Simulation summary

HSE06 gives the yttrium-yttrium pair (Y_Zr–Y_Zr) in HZO (space group Pc) (long-range-ordered alloy) (remark: the host may rearrange around Y_Zr–Y_Zr(+1); the host may rearrange around Y_Zr(+1)) a pair binding energy (positive means attraction) for Y_Zr⁰ + Y_Zr⁺ → (Y_Zr-Y_Zr)⁺ of 0.90 eV. r2SCAN+rVV10 predicts that Sn in dilute solid solution in 1T'-molybdenum ditelluride (remark: it replaces Te) has a dissolution energy at saturation of 0.82 eV and a solute misfit volume of 4.2 Å³ per solute atom. r2SCAN predicts that the (100) surface of Y4C3 (space group I-43d) (ending in half a plane of C over 2 Y) has a γ_surf of 1.38 J/m2. r2SCAN gives Ag2SiO3 (space group P212121) an energy above the hull (EAH) of 13 meV/atom, a cohesive energy Ec of 4.73 eV/atom and a mass density of 6.01 g/cc. When Ag2SiO3 (P212121) is measured, the density is 6070 kg/m³ (orthorhombic). r2SCAN predicts that the (211) surface of HoWB4 (space group Pbam) (ending in HoWB4 over HoWB4) (remark: 4f levels left out) has a mean in-plane tensile surface stress of 2.2 N/m. DD-RSH-CAM gives In on Zr's site in ZrO2 (space group Pca21) (remark: further charges may be stable) a transition level (+/-) above Ev of 1.58 eV and a transition level (+/-) below Ec of 4.87 eV. r2SCAN+rVV10 gives AcH₂At (space group P3̄m1) an electron affinity of the monolayer of 3.31 eV, a monolayer thickness t (top to bottom atomic plane) of 8.38 angstrom, a strain ε of the layer when freed from the bulk of 0.0 %, a bulk interlayer spacing of 11.89 angstrom and a distance of closest approach between atoms of different layers of 4.29 angstrom. r2SCAN with HSE06 band edges gives interstitial H in CaSc2S4 (space group Pnma) a transition level (+/-) above Ev of 1.79 eV and a transition level (+/-) below Ec of 0.48 eV. r2SCAN gives migration of the Al_Ga–Vac_Ga pair in gallium(III) oxide (space group C2/m) (β-phase, triply negative) (remark: r2SCAN's barrier changed by -0.31 eV from the smaller supercell to the larger, so it may not be converged in the cell's size) an energy barrier for migration along [0 1 0] of 2.20 eV, a maximum saddle-point energy of jumps in which the solute moves of 2.20 eV, a (0 0 1) in-plane migration barrier (upper bound) of 2.75 eV and an upper-bound migration barrier for 3D percolation of 2.77 eV. HSE06 predicts that the fluorine-vacancy pair (F_O–Vac_Ge) in rutile germania (remark: the host may rearrange around F_O–v_Ge(0); F_O–v_Ge can rearrange into a lower defect; v_Ge(0) can rearrange into a lower defect; the host may rearrange around v_Ge(0); v_Ge can rearrange into a lower defect) has a pair binding energy (positive means attraction) for neutral pair from neutral constituents of 3.86 eV. r2SCAN predicts that the ZrNb₃Sn₂C₂(101̄0) surface (space group P3m1) (outermost layer Sn (out of ZrNbSn), subsurface 2 Nb (out of Nb₂Sn) and 2 C) has a WF of 3.68 eV. HSE06 predicts that a copper-on-beryllium substitution in antifluorite beryllium carbide has an acceptor level (0/-) above Ev of 0.05 eV and an acceptor level (0/-) below Ec of 1.86 eV. r2SCAN+U+rVV10 gives NiPt₂F₁₁ (space group Ibam) an E_exfol of 11.3 meV/Å^2, an exfoliation energy per atom of 33 meV/atom, an exfoliation energy of the unrelaxed monolayer of 47.4 meV/Å^2 and a monolayer WF of 8.83 eV. r2SCAN predicts that the Ba₃YIr₂O₉(101̄0) surface (space group P6₃/mmc) (outermost layer 2 Ba (out of Ba₂Ir₂), subsurface 2 O, 2 O, 2 Ir (out of Ba₂Ir₂) and 4 O) has a γ_surf of 1.34 J/m2. HSE06 gives the RbSbBrF₃(001) surface (space group P1̄) (outermost layer F, subsurface Rb, from the bulk band edges) an electron affinity of 1.92 eV. r2SCAN predicts that the AgZn₂GaS₄(110) surface (space group I4̄2m) (outermost layer S, subsurface 2 Zn, from the bulk band edges) has an electron affinity of 4.28 eV. r2SCAN predicts that the (01-12) surface of Sr2Zr7O16 (space group R-3) (ending in O over O, O, Zr and Sr) has an out-of-plane displacement of outer oxygen atoms (positive away from the slab centre) of -0.04 angstrom. r2SCAN with HSE06 band edges predicts that Zr on La's site in LaZn3As3 (space group Pnma) (remark: further charges may be stable) has a donor level (+/0) above Ev of 0.41 eV and a donor level (+/0) below Ec of 0.03 eV. r2SCAN predicts that the M'-thulium tantalate(001) surface (outermost layer half a layer of O, subsurface O) (remark: 4f levels left out) has a theoretical band gap energy at the crystal face of 4.18 eV. r2SCAN gives the ditantalum silicide(110) surface (space group I4/mcm) (outermost layer 2 Ta, subsurface Ta) a WF of 4.47 eV. r2SCAN+rVV10 with HSE06 band edges predicts that a gallium vacancy defect in La₃ZnGaSe₇ (space group P6₃) (in the growth environment that most promotes this defect) (remark: further charges may be stable) has a formation energy at the VBM for charge state +1 of 2.33 eV, a formation energy at the VBM for charge state -1 of 3.66 eV, a formation energy at the VBM for charge state -2 of 4.59 eV and a formation energy at the VBM for charge state -3 of 5.72 eV. HSE06 gives the Ba₂MgTeO₆(110) surface (space group Fm3̄m) (outermost layer 2 O, subsurface Ba₂MgTeO₂, from the bulk band edges) a VBM depth below vacuum of 7.23 eV. r2SCAN predicts that the Sr₃Si₄P₆(001) surface (space group P2₁/m) (outermost layer 2 P, subsurface Sr) has an out-of-plane displacement of outer phosphorus atoms (positive away from the slab centre) of 0.09 angstrom. r2SCAN with HSE06 band edges gives a thallium-on-lead substitution in lead tetraborate (space group Pmn2₁) a PL FWHM (300 K, electron capture, initial charge 0) of 0.70 eV. r2SCAN predicts that the (010) facet of chalcocyanite (copper(II) sulfate) (outermost layer half a layer of O, subsurface half a layer of SO₂, half a layer of O and Cu) has an energy of occupied surface states above the valence band maximum of 0.23 eV and a mean in-plane tensile surface stress of 0.2 N/m. r2SCAN gives the La₂Sc₂O₅(110) surface (space group Imma) (outermost layer half a layer of ScO, subsurface LaO) an out-of-plane displacement of outer oxygen atoms (positive away from the slab centre) of -0.62 angstrom and an out-of-plane displacement of outer scandium atoms (positive away from the slab centre) of -0.22 angstrom. r2SCAN with HSE06 band edges predicts that an iridium vacancy defect in AgIr(SO₄)₂ (space group C2/m) (in the growth environment that most promotes this defect) (remark: further charges may be stable) has a formation energy at the VBM for charge state -2 of 3.67 eV and a formation energy at the VBM for charge state -3 of 5.54 eV. r2SCAN+rVV10 predicts that Sb(SO4)2 (space group P-3m1) has a formation energy of -1.23 eV/atom. HSE06 gives Mg on Ga's site next to N on P's site in zinc-blende GaP (space group F-43m) a pair binding energy (positive means attraction) for p-type limit, EF = Ev of 0.77 eV, a pair binding energy (positive means attraction) for EF = Ev + Eg/2 of 0.77 eV, a pair binding energy (positive means attraction) for n-type limit, EF = Ec of 0.77 eV and a pair binding energy (positive means attraction) for neutral pair from neutral constituents of 0.77 eV. r2SCAN+rVV10 gives a neutral zinc vacancy defect in SrCaZnBi₂ (space group Cmc2₁) (Zn-rich) an energy of formation with atoms fixed at their unrelaxed positions of 0.98 eV and a ΔM_tot of 0.0 Bohr magnetons. r2SCAN gives the hexagonal perovskite Ba₅Ta₄O₁₅(011̄1) surface (outermost layer Ba, subsurface O, from the bulk band edges) an electron affinity of 1.28 eV. r2SCAN with HSE06 band edges gives a titanium-on-tantalum substitution in Sr₂RhTaO₆ (space group I4/m) (remark: further charges may be stable) an acceptor level (0/-) above Ev of 0.44 eV and an acceptor level (0/-) below Ec of 2.58 eV.